First-principles data

- Sb₂SeSTe [No. 10], two-dimensional crystal, thickness of 3 layers: r²SCAN VBM depth below vacuum 5.38 eV